Computed values

ordered In<sub>0.25</sub>Ga<sub>0.75</sub>As [Cm], +0.8% biaxial strain in the (100) plane | rSCAN | strain energy: 1.432 meV atom⁻¹ | mean biaxial stress (tension positive): 1.207 GPa
ordered InSb<sub>0.25</sub>As<sub>0.75</sub> [P-43m] | LAK | volume: 31.8 Å³ per atom
ordered Mo<sub>0.5</sub>W<sub>0.5</sub>O<sub>3</sub> [P4/mmm], +1% biaxial strain in the (001) plane | DFT-PBEsol (remark: without LO-TO splitting) | highest-frequency Γ mode without LO–TO splitting: 942 cm⁻¹
Hf1 Nb2 Si4 Ta1 [Pmmm] | DFT-r2SCAN | mean density of states in a window of roughly ±0.2 eV centred on E<sub>F</sub>: 0.419 states/eV per atom
ordered In<sub>0.5</sub>Al<sub>0.5</sub> [R-3m] | DFT-PBE | volume: 22.3 Å³ per atom
BaHfO2F2 [R3m], at 4.5 GPa | DFT-PBE | unit cell dimension a: 3.835 angstrom | unit-cell parameter c: 20.29 angstrom | mass density: 7.439 g/cc | avg. NN distance r<sub>NN</sub>: 2.193 angstrom | shortest F nearest-neighbour distance: 2.210 angstrom | maximum distance from F to its first-shell neighbors: 2.860 angstrom
Ge1 O6 Si2 [C222], -1% uniaxial strain along [001] | DFT-PBE | volume: 14.9 Å³ per atom
ordered Cd<sub>0.8</sub>Zn<sub>0.2</sub>S<sub>0.6</sub>Se<sub>0.4</sub> [R3m], +0.8% biaxial strain in the (0001) plane | MACE-MPA-0 (machine-learned potential) | strain energy: 0.855 meV atom⁻¹ | mean biaxial stress (tension positive): 0.640 GPa
ordered Mg<sub>0.375</sub>Cd<sub>0.125</sub>Zn<sub>0.5</sub>Te [Pm] | MACE-MPA-0 (machine-learned potential) | E<sub>form</sub>: -0.63 eV atom⁻¹
S1 Se1 W1, two-dimensional structure, +0.75% biaxial strain in its plane | GFN1-xTB (tight binding) | calculated smallest valence-to-conduction band gap at the same k-point: 1.980 eV
Ge4S2SeTe [Cm], +3% uniaxial strain along [001] | DFT-PBE (remark: doubtful: the gap is so narrow that the bands may be inverted) | direction-averaged hole mass m<sub>h</sub> (harmonic mean): 0.214 m₀
Al1 Bi1 O6 Sc2 [R3] | DFT-PBE | E<sub>form</sub>: -2.73 eV atom⁻¹
Bi1 Sb2 Sc1 Se2 Te4, two-dimensional structure | DFT-HSE06 (remark: doubtful) | E<sub>vac</sub> − E<sub>VBM</sub>: 5.75 eV
Hf2 Ni7 V1 [P-1] | DFT-PBE | highest spin moment of any atom: 0.000 μ_B
S (sulphur) [C2/m] | PET-OMat-S (machine-learned potential) (remark: doubtful: it includes the strain energy of another functional's geometry) | energy difference ΔE with respect to the P3221 phase: 486.8 meV atom⁻¹
Al2 Rh1 [P4/mmm] | DFT-PBEsol | mean density of states in a window of roughly ±0.4 eV centred on E<sub>F</sub>: 0.379 states/eV per atom
Au4 Ba1 Bi2 [R-3m], +2% biaxial strain in the (0001) plane | DFT-PBE | out-of-plane strain ε<sub>⊥</sub> for the (0001) orientation: -2.072 %
RuPt [P-6m2], at 8 GPa | DFT-PBEsol | mean density of states in a window of roughly ±0.2 eV centred on E<sub>F</sub>: 1.307 states/eV per atom | average Fermi velocity: 3.777 10⁵ m/s
Ir (iridium) [Fd-3m] | PW91 | calculated bandgap: 0.00 eV [experimental value: Ir (fcc, Fm-3m): band gap 0 eV (a metal, no gap)]
Heusler MgNi<sub>2</sub>In [Fm-3m], +1.5% biaxial strain in the (001) plane, other dimensions held | DFT-PBEsol (remark: doubtful: it includes the strain energy of another functional's geometry) | strain energy: 17.93 meV atom⁻¹
K2SnGeCl6 [Pm] | DFT-PBEsol | volume: 29.1 Å³ per atom
F1 Mn1 Sb1 Sr1 [P4/nmm], +3% uniaxial strain along [001] | DFT-PBEsol | average strain perpendicular to the loading direction: -0.934 %
O6 Si2 Zr1 [C222], at 4.5 GPa | DFT-r2SCAN | calculated bandgap: 5.62 eV
FeNbAs2Cl2 [P-6m2], spins ferromagnetic | DFT-PBEsol | mean density of states in a window of roughly ±0.4 eV centred on E<sub>F</sub>: 0.547 states/eV per atom | spin polarisation near the Fermi level: 7.58 % | highest spin moment of any atom: 0.313 μ_B
Hf1 O7 Ti1 Y2 [Cm] | AM05 | calculated bandgap: 2.74 eV
HfMo3N4 [P-3m1], -1.5% biaxial strain in the (0001) plane | PET-OMAD-S (machine-learned potential) | volume: 10.0 Å³ per atom
Hf1 S1 Se1 [C2/m] | r2SCAN+rVV10 | volume: 23.8 Å³ per atom
Mg2 O3 Zn1 [P3m1] | DFT-PBEsol | direction-averaged hole mass m<sub>h</sub> (harmonic mean): 0.988 m₀
Ge2 V1 Zn2 [Imm2] | PET-OMat-S (machine-learned potential) (remark: without LO-TO splitting) | highest-frequency Γ mode without LO–TO splitting: 271 cm⁻¹
Cr3 O6 Ti1 [R3] | DFT-PBE | E<sub>form</sub>: -2.19 eV atom⁻¹
Ni1 W1 [P4/mmm] | DFT-PBEsol | min. optical phonon freq. at Γ (imag. as negative): 174.3 cm⁻¹
Li2 S4 Sn1 Sr1 [I-42m] | optB88-vdW | electron band mass: 0.69 m₀